DFT results

Calculations on an H interstitial near where Al2SiO5 meets the (0001) face of GaN (2.5 Å into the amorphous Al2SiO5 from interface 1, the Ga face, (0001), of GaN against Al2SiO5, bonded to 1 O at charge +1, bonded to 1 Al + 1 Si at charge -1) with HSE (remark: one site in one model; a metastable level; includes a wider rearrangement of the stack; this method missed its lab check; includes rebonding) yield a mass-weighted displacement ΔQ between the charge states (0/-1) of 17.4 amu^½ Å. With r²SCAN, we obtain for a Cu dopant on a Si site (Cu_Si) in 3C-SiC (F-43m) (total magnetic moment 2 μB for q = +1 and 3 μB for q = 0) (remark: the spin is unsure) a mass-weighted displacement ΔQ between the charge states (+1/0) of 0.43 amu^½ Å and a largest displacement of an atom between the charge states (+1/0) of 0.03 Å. Calculations on the Sb–Si complex (Sb_Si–Si_i) in Si (total magnetic moment 1 μB for q = +2 and 0 μB for q = +1) with HSE (remark: it has rearranged away from the named sites; the pair isn't bound at some charges) yield a mass-weighted displacement ΔQ between the charge states (+2/+1) of 2.26 amu^½ Å and a largest displacement of an atom between the charge states (+2/+1) of 0.33 Å. Calculations on the B–vacancy complex (B_Ge–Vac_Ge) in zinc blende Si0.5Ge0.5 (chemically ordered alloy, total spin moment of 1 μ_B in the 0 charge state and 0 μ_B in the -1 charge state) with r²SCAN (remark: the same atoms are lower as another defect; the spin is unsure) yield a mass-weighted displacement ΔQ between the charge states (0/-1) of 4.17 amu^½ Å and a largest displacement of an atom between the charge states (0/-1) of 0.40 Å. With DD-r²SCAN, we obtain for N on O's site in HfZrO4 (Pc) (on the O site with 2 Hf + 2 Zr neighbours at a mean 2.19 Å, net spin 0 μB at charge +7 and 1 μB at charge +6, in a metastable form at charge +6) (remark: it has rearranged away from the named sites; one charge is never the lowest (negative U); an unsure charge correction; a lower structure may be missing) a mass-weighted displacement ΔQ between the charge states (+7/+6) of 2.56 amu^½ Å and a largest displacement of an atom between the charge states (+7/+6) of 0.24 Å. With DD-r²SCAN, we obtain for Zn on In's site next to interstitial H in bixbyite In2O3 (Ia-3) (on the In site with 6 O neighbours at a mean 2.19 Å, net spin 1 μB at charge +1 and 0 μB at charge 0, in a metastable form at charge 0) a mass-weighted displacement ΔQ between the charge states (+1/0) of 3.35 amu^½ Å and a largest displacement of an atom between the charge states (+1/0) of 0.27 Å. With HISS, we obtain for a Cl dopant on an O site (Cl_O) in m-ZrO2 (3-coordinate O site, mean O–Zr bond length 2.09 Å, spin-only moments 1 μB (charge 0) and 0 μB (charge -1)) a mass-weighted displacement ΔQ between the charge states (0/-1) of 1.50 amu^½ Å and a largest displacement of an atom between the charge states (0/-1) of 0.13 Å. With DD-r²SCAN, we obtain for the As–vacancy pair (As_Ge–Vac_Ge) in Ge (total magnetic moment 1 μB for q = -2 and 0 μB for q = -3) (remark: less sure for a partly filled level; depends on the cell's size) a mass-weighted displacement ΔQ between the charge states (-2/-3) of 1.50 amu^½ Å and a largest displacement of an atom between the charge states (-2/-3) of 0.06 Å. With HSE, we obtain for a Ga-on-P antisite defect (Ga_P) in GaP (total magnetic moment 2 μB for q = 0 and 1 μB for q = -1) (remark: the spin is unsure) a mass-weighted displacement ΔQ between the charge states (0/-1) of 2.27 amu^½ Å and a largest displacement of an atom between the charge states (0/-1) of 0.12 Å. Calculations on the Si–F complex (Si_Ga–F_i) in monoclinic InGaZnO4 (P2/m) (ordered cations, spin moment of 2 μB in the +2 charge state and 1 μB in the +1 charge state) with HSE (remark: the same atoms are lower as another defect; the pair isn't bound at some charges) yield a mass-weighted displacement ΔQ between the charge states (+2/+1) of 3.32 amu^½ Å and a largest displacement of an atom between the charge states (+2/+1) of 0.23 Å. With HSE, we obtain for Li on C's site in C (Fd-3m) (net spin 3 μB at charge 0 and 2 μB at charge -1) (remark: the spin is unsure) a mass-weighted displacement ΔQ between the charge states (0/-1) of 0.43 amu^½ Å and a largest displacement of an atom between the charge states (0/-1) of 0.07 Å. With HSE, we obtain for a Bi dopant on an Al site in corundum (Al2O3) (net spin 1 μB at charge -1 and 0 μB at charge -2) a mass-weighted displacement ΔQ between the charge states (-1/-2) of 2.78 amu^½ Å and a largest displacement of an atom between the charge states (-1/-2) of 0.26 Å. Calculations on Zn_Si close to the interface of the a-SiO2/a-InGaZnO4 heterostructure, model no. 2 (a-SiO2 side, 1.9 Å from interface 2, site with 4 O nearest neighbors) with HSE (remark: one site in one model; a metastable level; includes a wider rearrangement of the stack; involves a charge at which the stack's own anions bond to each other; this method missed its lab check; includes rebonding) yield a mass-weighted displacement ΔQ between the charge states (0/-1) of 22.6 amu^½ Å. Calculations on a Cu dopant on a Hf site (Cu_Hf) in zircon-type HfSiO4 (total magnetic moment 3 μB for q = 0 and 2 μB for q = -1) with HISS (remark: the same atoms are lower as another defect; the spin is unsure) yield a mass-weighted displacement ΔQ between the charge states (0/-1) of 2.74 amu^½ Å and a largest displacement of an atom between the charge states (0/-1) of 0.15 Å. Calculations on a Mg dopant on a Ge site (Mg_Ge) in α-quartz GeO2 (P3_121) (total magnetic moment 1 μB for q = -1 and 0 μB for q = -2) with r²SCAN yield a mass-weighted displacement ΔQ between the charge states (-1/-2) of 3.09 amu^½ Å and a largest displacement of an atom between the charge states (-1/-2) of 0.21 Å. Calculations on a Sb dopant on a Zn site (Sb_Zn) in ZnTe (total magnetic moment 1 μB for q = +2 and 0 μB for q = +1) with DD-r²SCAN yield a mass-weighted displacement ΔQ between the charge states (+2/+1) of 2.40 amu^½ Å and a largest displacement of an atom between the charge states (+2/+1) of 0.08 Å. Calculations on Al on Sn's site in rutile SnO2 (P42/mnm) (net spin 2 μB at charge +1 and 1 μB at charge 0) with HISS yield a mass-weighted displacement ΔQ between the charge states (+1/0) of 3.32 amu^½ Å and a largest displacement of an atom between the charge states (+1/0) of 0.20 Å. With HSE, we obtain for a Mg dopant on a Ti site (Mg_Ti) in anatase (TiO2) (total magnetic moment 2 μB for q = +2 and 1 μB for q = +1) (remark: the same atoms are lower as another defect) a mass-weighted displacement ΔQ between the charge states (+2/+1) of 2.25 amu^½ Å and a largest displacement of an atom between the charge states (+2/+1) of 0.17 Å. Calculations on an In vacancy near the interface of HfO2 on In-terminated InAs(001) ((2 As, 2 O)-coordinated site in InAs, d = 1.0 Å from interface 2, lower cation-terminated (001) face in contact with HfO2) with HSE (remark: one site in one model; one charge is only metastable; the defect moves or rebonds away from this site; this method missed its lab check; includes rebonding) yield a mass-weighted displacement ΔQ between the charge states (+3/+1) of 18.6 amu^½ Å. With HSE, we obtain for the Zn–vacancy complex (Zn_Ga–Vac_Ga) in GaAs (total magnetic moment 1 μB for q = -1 and 0 μB for q = -2) (remark: the same atoms are lower as another defect; the spin is unsure; the pair isn't bound at some charges) a mass-weighted displacement ΔQ between the charge states (-1/-2) of 3.44 amu^½ Å and a largest displacement of an atom between the charge states (-1/-2) of 0.18 Å. With DD-r²SCAN, we obtain for the H–O complex (H_i–O_i) in m-HfO2 (total magnetic moment 1 μB for q = 0 and 0 μB for q = -1) (remark: one charge is never the lowest (negative U)) a mass-weighted displacement ΔQ between the charge states (0/-1) of 3.60 amu^½ Å and a largest displacement of an atom between the charge states (0/-1) of 0.20 Å. Calculations on an O vacancy defect (Vac_O) in wurtzite BeO (P6_3mc) (total magnetic moment 0 μB for q = -2 and 1 μB for q = -3) with HISS (remark: one charge is never the lowest (negative U)) yield a mass-weighted displacement ΔQ between the charge states (-2/-3) of 2.63 amu^½ Å and a largest displacement of an atom between the charge states (-2/-3) of 0.63 Å. Calculations on interstitial hydrogen near the interface of amorphous SiO2 on (010) β-Ga2O3 (1.6 Å from interface 2 in a-SiO2, bonded to 1 O for q = +1 and to 1 Ga for q = -1) with HSE (remark: one site in one model; includes a wider rearrangement of the stack; its depth differs with its charge; this method missed its lab check; includes rebonding) yield a mass-weighted displacement ΔQ between the charge states (+1/-1) of 14.9 amu^½ Å. Calculations on a near-interface O vacancy at SiO2 on fully relaxed Si0.25Ge0.75(001) (a-SiO2 side, 2.9 Å from interface 2, site with 2 Si nearest neighbors) with HSE (remark: one site in one model; one charge is only metastable; this method missed its lab check; includes rebonding) yield a mass-weighted displacement ΔQ between the charge states (+1/0) of 12.0 amu^½ Å.